crystal & symmetry & method & volume by a learned potential, on a structure that it relaxed and DFT didn't [Å³ per atom] & formation energy by a learned potential, on a structure that it relaxed and DFT didn't [eV per atom] & energy above rivals by a learned potential, on a structure that it relaxed and DFT didn't [meV per atom] \\
\hline
Ti4Co8Ga3C2 & P4/mmm & a learned potential, on a structure that the potential relaxed and DFT didn't & 11.41 & -0.303 & 197 \\
BiClMgO₂ & I4mm & a learned potential, on a structure that the potential relaxed and DFT didn't & 16.66 & -1.884 & 146 \\
Na₃O₄Si & C2 & a learned potential, on a structure that the potential relaxed and DFT didn't & 13.19 & -2.217 & 129 \\
F₂₀Mn₃Sr₇ & R3̄m & a learned potential, on a structure that the potential relaxed and DFT didn't & 14.58 & -3.843 & 38 \\
Zr4AlSi4 & C2/m & a learned potential, on a structure that the potential relaxed and DFT didn't & 17.14 & -0.857 & 4 \\
Ag₂Li₂NiO₈Sb₂ & P2/m & a learned potential, on a structure that the potential relaxed and DFT didn't & 13.63 & -1.439 & 65 \\
F₄KMo & C2 & a learned potential, on a structure that the potential relaxed and DFT didn't & 16.61 & -2.600 & 67 \\
Cd₃Mg₁₄Ni₃Sm₄ & Pm & a learned potential, on a structure that the potential relaxed and DFT didn't & 22.22 & -0.151 & 31 \\